Calculated properties

Within r2SCAN molecular dynamics, the recoil ejection of Ni from the surface of bare NiSi(010), in the setting Pnma, whose b is the shortest axis (kick along the outward normal to Ni, 3 Ni-Ni and 4 Ni-Si bonds to the surface, 0.03 Å below the highest atom, 1.13 nm² cell at 0 K, one trajectory at 7.637 eV recoil) is found to have an instantaneous E_k of Ni in the surface-normal direction at 10.31 fs of 6.94 eV, an instantaneous E_k of Ni in the surface-normal direction at 22.11 fs of 5.55 eV, an instantaneous E_k of Ni in the surface-normal direction at 35.45 fs of 4.29 eV, an instantaneous E_k of Ni in the surface-normal direction at 47.94 fs of 3.40 eV, an instantaneous E_k of Ni in the surface-normal direction at 65.15 fs of 2.38 eV and an instantaneous E_k of Ni in the surface-normal direction at 86.06 fs of 1.49 eV.